Task: estimate the HSE result for interstitial H in amorphous In-Mg-O with an In/Mg atomic ratio of 5/1 (simulation cell of 145 atoms, sample ID 2, Fermi level at the conduction band bottom, energies vs. ½H₂) (remark: a learned potential made the glass; not checked against measurements; includes a lasting rearrangement of the glass).
Answer: E_form at the most stable site (OH beside 2 trapped e⁻, q = -1) 0.06 eV

Task: estimate the rev-vdW-DF2 result for Si₂H₆* → 2 SiH₃* on F-precovered Mo(110) (7.1 F/nm²) (supercell area of 1.12 nm²) (remark: this method missed its lab check on clean surfaces' barriers; the layer rearranges into a higher form than its reference, and a lower one may exist; an adsorbed state may be short-lived; no saddle, and the path may rise further).
Answer: proposed-path E_max relative to infinitely separated product adsorbates 0.05 eV